DFT results

* Ca2Ir3O8 in R-3m, #166: GGA-PBEsol ΔEf -1.53 eV atom⁻¹